Calculated properties

| crystal | space group | case | functional | remark | result |
|---|---|---|---|---|---|
| Al6C3N2 | R-3m | substitutional phosphorus on the carbon site (4-fold site), 1 of 12 replaced | PBE0 | doubtful | computed widest gap near the Fermi level 0.525 eV; net spin moment of the cell 0.500 μB; largest spin moment on one atom 0.016 μB |
| In4GaAl3Sb8 | R3m | neutral Ga-on-In antisite (site 1 of 2), 32-atom cell | HSE06 | - | computed widest gap near the Fermi level 0.701 eV; computed gap between filled and empty levels 0.701 eV |
| MoSeTe | P63mc | sheet, 2 layers | evGW0@r2SCAN | - | computed smallest direct gap 1.297 eV |
| VNiSi | P3m1 | Ga substituting for Si (next to 4 Ni and 6 V), 1 in 12 | N12 | - | density of states within about 0.4 eV of the Fermi level 0.788 states/eV per atom; spin polarisation near the Fermi level -0.66 %; net spin moment of the cell 1.798 μB; largest spin moment on one atom 0.269 μB |
| Zr2TiS4Se2 | Cm | neutral selenium on the sulfur site (site 3 of 4), 36-atom cell, μi = μi(pure element) | SevenNet-l3i5 (machine-learned potential) | doubtful: it includes the strain energy of another functional's geometry | formation energy 0.3 eV |
| Zr3Ru4Ga | R-3m | neutral Ru-on-Zr antisite (8-fold site), 32-atom cell, from the pure elements | HSE06 | doubtful: it includes the strain energy of another functional's geometry | formation energy 3.8 eV |
| pyrite-type SiN2 | - | substitutional magnesium on the silicon site, 1 of 16 replaced | r2SCAN+D4 | - | computed widest gap near the Fermi level 5.403 eV; computed gap between filled and empty levels 0.000 eV |
| TaNbVO6 | Cm | - | HSE06 | - | formation energy -2.8 eV/atom |
| Mo6IrCu | Pm-3 | neutral Mo-on-Ir antisite, 32-atom cell | r2SCAN | - | mean outward shift of the defect site's first shell of neighbours 0.013 Å; largest shift of a host atom 0.019 Å |
| YBiO2I2 | P4mm | sheet, 3 layers | rVV10 | - | cleavage energy 0.4 J/m2 |
| barium manganese rhodium phosphide BaMnRhP2 | I-4m2 | (100) slab, film thickness 3.9 Å | PBEsol | - | surface energy 1.3 J/m2 |
| Au-In-Sn compound AuInSn | Cm | substitutional cadmium on the indium site (site 2 of 4), 1 of 12 replaced | PBEsol | - | density of states within about 0.4 eV of the Fermi level 0.376 states/eV per atom |
| SrNbO3 | I4/mcm | (100) surface, 8.5 Å film | r2SCAN | - | density of states within about 0.2 eV of the Fermi level 0.387 states/eV per atom |
| As2Se3 | C2/m | substitutional manganese on the arsenic site (6-fold site), 1 of 12 replaced | RS-DDH | - | computed gap between filled and empty levels 0.365 eV; net spin moment of the cell 4 μB; largest spin moment on one atom 3.958 μB |
| ordered Sn0.25Ge0.75Se0.75Te0.25(11-20) | R3m | film thickness 6.1 Å | HSE06 | - | mean distance to the nearest neighbour 2.534 Å; distance between the film's outermost nuclei 4.239 Å; shortest distance between two atoms 2.320 Å |
| Co-Zn compound Co3Zn | P-6m2 | (11-20) slab, film thickness 6.3 Å | PBEsol | - | work function 4.4 eV |